DFT results

r2SCAN + a Boltzmann size-effect model run on L12 NbZn3 [Pm-3m, No. 221], (111) single crystal, in-plane transport perpendicular to [10-1], fully diffuse surface scattering (p = 0) (remark: not checked against measurements; its bulk resistivity comes from a calculation that missed its lab check) finished: resistivity of a 5 nm wide square wire at 295 K = 42.2 μΩ·cm, resistivity of a 10 nm wide square wire at 295 K = 26.4 μΩ·cm, resistivity of a 20 nm wide square wire at 295 K = 18.6 μΩ·cm
r2SCAN + a Boltzmann size-effect model run on Cu4 In1 Mg1 [F-43m, No. 216], no grain boundaries, completely diffuse surface scattering, orientation average (remark: not checked against measurements; its bulk resistivity comes from a calculation that missed its lab check) finished: resistivity of a 5 nm wide square wire at 295 K = 26.4 μΩ·cm, resistivity of a 10 nm wide square wire at 295 K = 17.5 μΩ·cm, resistivity of a 20 nm wide square wire at 295 K = 13.0 μΩ·cm, resistivity of a 50 nm wide square wire at 295 K = 10.4 μΩ·cm